## Ti3C (Immm, No. 71)
r2SCAN+rVV10 results
heat of formation: -0.5 eV/atom

## SrZn2Ga3 (P6/mmm, No. 191)
r2SCAN+rVV10 results
density of electronic states g(E) within roughly 0.2 eV on either side of the Fermi level: 0.319 states/eV per atom

## Au2HPS4 (P1)
WC results
heat of formation: -0.1 eV/atom

## CaGa2SiN4 (I-42m, No. 121)
AM05 results
direction-averaged hole mass m_h (harmonic mean): 1.041 m_0